{"formula": "LiNiFeO4 (lithium nickel iron oxide)", "sg": "Imma", "xc": "r2SCAN", "theoretical density [g/cm³]": 4.68, "ΔE vs. competing phases [meV per atom]": 88, "E_coh per atom [eV atom⁻¹]": 4.63}